Simulation summary

crystal, system, theory, remark, BE(Ga 2p3/2) relative to E_vac of the surface prior to adsorption (single-line experimental calibration) [eV]
clean amorphous InGaZnO4 surface, "surface Ga atom (bonded to 3 O, and to N of the adsorbate; 1.9 Å below the adsorbate-free surface's top heavy atom) beside reacted ZrCp(NMe2)3 (split into C9H17N2Zr (on O and Zn) and C2H6N (on Ga)), areal coverage of 0.86 per square nanometer", HSE06 ΔSCF on r2SCAN+rVV10 geometries, "its lab check passed, but had no case like this; one small patch, and a learned potential made the glass; its calibration, in a metal, may not carry over; other products may be lower", 1122.90